First-principles data

Calculations on InGaO3 (R3c) (-1.6% biaxial strain in the (11-20) plane) with LDA yield an energy relative to the unstrained structure of 5.344 meV per atom and a mean in-plane stress (negative in compression) of -5.046 GPa. With Stillinger-Weber (force field), we obtain for Zn2SSe (P3m1) (uniaxially strained by -1% along [0001]) an energy relative to the unstrained structure of 0.604 meV per atom and a σ (uniaxial, tension positive) of -0.926 GPa. With PBE, we obtain for CsLaS2 (R-3m) (+4.5% [0001]/[1-100] shear strain) an energy relative to the unstrained structure of 4.074 meV per atom and a shear stress of 0.901 GPa. Calculations on AlBN2 (P-4m2) (biaxial ε∥ = -2.4%, (001) plane) with LDA yield an energy relative to the unstrained structure of 15.58 meV per atom and a mean in-plane stress (negative in compression) of -13.54 GPa. With PBEsol, we obtain for MgHg2Te3 (I-4m2) (uniaxially strained by -1.6% along [110]) an energy relative to the unstrained structure of 0.596 meV per atom and a σ (uniaxial, tension positive) of -0.340 GPa. Calculations on In4Ga3AlN8 (P3m1) (biaxial ε∥ = -1.5%, (11-20) plane) with PBEsol yield an energy relative to the unstrained structure of 5.523 meV per atom and a mean in-plane stress (negative in compression) of -4.316 GPa. Calculations on Ge4STeSe2 (Pm) (biaxial ε∥ = -1.5%, (001) plane) with rVV10 yield an energy relative to the unstrained structure of 3.160 meV per atom and a mean in-plane stress (negative in compression) of -1.347 GPa. With SevenNet-0 (machine-learned potential), we obtain for TaMoIrCo5 (Amm2) (biaxial ε∥ = +3%, (001) plane) an energy relative to the unstrained structure of 18.32 meV per atom and a mean in-plane stress (negative in compression) of 7.476 GPa. Calculations on WMo3S8 (Pmm2) (+3.6% [100]/[010] shear strain) with PBE+D3(BJ) yield an energy relative to the unstrained structure of 1.400 meV per atom and a shear stress of 0.686 GPa. Calculations on SnSi5C6 (P3m1) (uniaxially strained by -3% along [11-20]) with SevenNet-l3i5 (machine-learned potential) yield an energy relative to the unstrained structure of 9.990 meV per atom and a σ (uniaxial, tension positive) of -9.245 GPa. With MACE-MPA-0 (machine-learned potential), we obtain for Sc2GaAlO6 (P-6m2) (uniaxially strained by -2.4% along [11-20]) an energy relative to the unstrained structure of 4.317 meV per atom and a σ (uniaxial, tension positive) of -5.332 GPa. Calculations on In5Ga3P3Sb5 (Pm) ((100) in-plane biaxial strain of +2.4%, no out-of-plane cell relaxation) with r2SCAN yield an energy relative to the unstrained structure of 11.91 meV per atom and a mean in-plane stress (negative in compression) of 2.658 GPa. Calculations on cubic Laves phase ThRu2 (biaxial ε∥ = +1%, (001) plane) with r2SCAN yield an energy relative to the unstrained structure of 0.086 meV per atom and a mean in-plane stress (negative in compression) of 0.206 GPa. Calculations on ScZnInO4 (R3m) (+4.5% [0001]/[1-100] shear strain) with LDA yield an energy relative to the unstrained structure of 4.117 meV per atom and a shear stress of 2.384 GPa. With Stillinger-Weber (force field), we obtain for Zn4TeSSe2 (P3m1) (biaxial ε∥ = -2%, (0001) plane) an energy relative to the unstrained structure of 10.64 meV per atom and a mean in-plane stress (negative in compression) of -3.676 GPa. With LDA, we obtain for GeSc2TeS3 (Imm2) ((001) in-plane biaxial strain of +3.6%, no out-of-plane cell relaxation) an energy relative to the unstrained structure of 26.64 meV per atom and a mean in-plane stress (negative in compression) of 5.394 GPa.